Computed values

## vacuum-separated Hf₀.₅Zr₀.₅O₂ (011) slab containing 3 cation planes and constructed from the antipolar orthorhombic structure (space group Pbca), indices in the a, b, c = 10.0, 5.2, 5.1 Å setting, Hf/Zr alternating plane by plane, adsorbate-free
HSE06 on r2SCAN+rVV10 geometries results
remark: not checked against measurements; the film left that phase as it relaxed, and what it became depends on the search; the k-mesh can miss a band edge
higher of the two faces' vacuum levels minus the valence band edge energy: 7.78 eV
ionisation potential referenced to the lower of the two faces' vacuum levels: 7.10 eV
electron affinity (E_vac − E_C), higher-E_vac face: 2.84 eV
electron affinity (EA) on the lower-vacuum-level side: 2.17 eV
theoretical E_gap (counting any surface states): 4.9 eV

## interstitially O-doped 31° (5̄ 3̄ 4)/(3̄ 2 1) asymmetric GB in theta-phase CuAl₂, number 3 of 88 candidate sites, most stable first, ranked by a machine-learned force field, solute areal density 0.91 nm⁻²
PBEsol + Landauer transport results
remark: the same calculation in r2SCAN missed its lab check on pure metals' clean boundaries
excess specific resistance relative to the clean boundary: 0.075 fΩ m²
AR: 1.01 fΩ m²
average probability that an electron coming from the (5̄ 3̄ 4) grain is reflected: 50.4 %
average probability that an electron coming from the (3̄ 2 1) grain is reflected: 48.8 %
areal Landauer conductance: 0.4932 ×10¹⁵ S/m²

## gaseous MoO2Cl(OtBu)⁻, doublet, anion of: (tert-butoxo)chlorodioxomolybdenum
ωB97X-D3(BJ) results
shortest center-to-ligand Mo-O distance: 1.712 Å
longest Mo(center)–O(ligand) distance: 1.944 Å
R_Mo–Cl: 2.377 Å
smallest ∠(Cl–Mo–O): 92 degrees
max. bond angle Cl-Mo-O: 113 degrees
O-Mo-O bond angle (min.): 109 degrees

## t-HfO₂:Sc (P42/nmc) with 6.25% Sc on the cation sublattice and 1.56% charge-compensating V_O on the O sublattice, epitaxial constraint: polar phase (001), biaxial strain -3%, orientation of lowest energy for this phase, 1 SQS, Hf₃₀Sc₂O₆₃
r2SCAN results
remark: not checked against measurements; the tetragonal cell is distorted, and is tetragonal only on average
mean electronic dielectric constant: 4.68